Al1 Ga2 La1 O6 (R-3, rhombohedral) / MACE-MPA-0 (machine-learned potential) / lowest optical phonon at the zone centre (negative if imaginary) 89.84 cm⁻¹
C6 Nb2 Ta3 W1 (P3m1, trigonal) / PET-OMat-S (machine-learned potential) / lowest optical phonon at the zone centre (negative if imaginary) 50.06 cm⁻¹
Ag2ScGaS4 (I-42m) / DFT (PBEsol) / lowest optical phonon at the zone centre (negative if imaginary) 43.16 cm⁻¹ / mean electronic relative permittivity 7.088 / long-wavelength refractive index (mean over directions) 2.662
Al2 S2 Se3 (Cm, monoclinic) / PET-OMAD-S (machine-learned potential) / lowest optical phonon at the zone centre (negative if imaginary) 112.8 cm⁻¹
ZrIr2Si3 (I4/mmm) / SevenNet-l3i5 (machine-learned potential) / lowest optical phonon at the zone centre (negative if imaginary) -79.89 cm⁻¹
Ba1 Ca2 Sn1 (Cmcm, orthorhombic) / MACE-MPA-0 (machine-learned potential) (remark: doubtful: it relaxed to a cell whose proportions differ from the given one's by over 8%) / lowest optical phonon at the zone centre (negative if imaginary) 44.61 cm⁻¹
At2 Cd1 (I-42d, tetragonal) / HISS / lowest optical phonon at the zone centre (negative if imaginary) 22.41 cm⁻¹
Al3 Pt2 (P-3m1, trigonal), ε = +2.4% along [0001], all other strain components zero / PET-OMat-S (machine-learned potential) / lowest optical phonon at the zone centre (negative if imaginary) 98.96 cm⁻¹
Eu3TiPt4 (P4/mmm) / PET-OMat-S (machine-learned potential) / lowest optical phonon at the zone centre (negative if imaginary) 34.12 cm⁻¹
Lu1 Po1 (P63/mmc, hexagonal) / WC / lowest optical phonon at the zone centre (negative if imaginary) 72.75 cm⁻¹
Ag1 Ge2 Nb1 (P4/nmm, tetragonal) / HSE03 / lowest optical phonon at the zone centre (negative if imaginary) 48.10 cm⁻¹
Au6 La2 Zn1 (P-3m1, trigonal) / DFT (PBEsol) / lowest optical phonon at the zone centre (negative if imaginary) 45.53 cm⁻¹
C1 Cu1 P1 S1 (R3m, rhombohedral) / AM05 / lowest optical phonon at the zone centre (negative if imaginary) 22.57 cm⁻¹
Au3 Cu1 Ni2 Sn6 (P-31m, trigonal) / MACE-MPA-0 (machine-learned potential) / lowest optical phonon at the zone centre (negative if imaginary) 48.77 cm⁻¹
Cu2 Hf1 Rh4 Si1 (P4/mmm, tetragonal) / hybrid DFT (HSE06) / lowest optical phonon at the zone centre (negative if imaginary) 111.7 cm⁻¹
Nb3 Ta2 W3 (Immm, orthorhombic) / PET-MAD-S 1.6 (machine-learned potential) / lowest optical phonon at the zone centre (negative if imaginary) 68.39 cm⁻¹
Li2 Pb1 Si1 (F-43m, cubic) / DFT (PBEsol) / lowest optical phonon at the zone centre (negative if imaginary) 134.7 cm⁻¹
CrPt (Pmma) / DFT (PBEsol) (remark: not the ground state; doubtful) / lowest optical phonon at the zone centre (negative if imaginary) 94.71 cm⁻¹
Au4 Nb1 (I4/m, tetragonal) / hybrid DFT (HSE06) / lowest optical phonon at the zone centre (negative if imaginary) 81.80 cm⁻¹
Ag2 F5 Pd1 (C2/m, monoclinic) / SevenNet-l3i5 (machine-learned potential) / lowest optical phonon at the zone centre (negative if imaginary) 51.79 cm⁻¹
NiO (Fm-3m), +0.8% biaxial strain in the (001) plane / rigid-ion Morse (force field) (remark: not the ground state) / lowest optical phonon at the zone centre (negative if imaginary) 326.6 cm⁻¹
Ge3Si (P21/m), +2% biaxial strain in the (001) plane, other dimensions held / Tersoff (force field) / lowest optical phonon at the zone centre (negative if imaginary) 106.8 cm⁻¹
Ba2 Bi1 Li2 Sb1 (P-6m2, hexagonal) / PET-MAD-S 1.6 (machine-learned potential) / lowest optical phonon at the zone centre (negative if imaginary) 62.13 cm⁻¹
Cd2 Pt6 Si1 (C2/m, monoclinic) / PET-OMat-S (machine-learned potential) / lowest optical phonon at the zone centre (negative if imaginary) 48.33 cm⁻¹
F2 H1 Tl1 (P63/mmc, hexagonal) / Hartree-Fock / lowest optical phonon at the zone centre (negative if imaginary) -303.8 cm⁻¹
Co1 Fe3 Ni1 Pd1 (P4mm, tetragonal) / PET-OMat-S (machine-learned potential) / lowest optical phonon at the zone centre (negative if imaginary) 113.6 cm⁻¹
Si1 U3 (I4/mmm, tetragonal), initial space group Fmmm, No. 69 / DFT (PBEsol) / lowest optical phonon at the zone centre (negative if imaginary) 28.93 cm⁻¹
As1 H1 Rb2 Si1 (P21/m, monoclinic) / DFT (PBEsol) / lowest optical phonon at the zone centre (negative if imaginary) 47.48 cm⁻¹
Ba1 Ca1 Pt1 (P4/nmm, tetragonal) / SOGGA / lowest optical phonon at the zone centre (negative if imaginary) 43.51 cm⁻¹
Ca1 O6 Sr1 Zr2 (I-42m, tetragonal) / MACE-MPA-0 (machine-learned potential) / lowest optical phonon at the zone centre (negative if imaginary) -134.9 cm⁻¹
Ag1 Cu1 Ga4 Ni6 (I4/mmm, tetragonal) / DFT (PBEsol) / lowest optical phonon at the zone centre (negative if imaginary) 89.47 cm⁻¹
V4C3O (R-3m) / MACE-MPA-0 (machine-learned potential) / lowest optical phonon at the zone centre (negative if imaginary) 120.3 cm⁻¹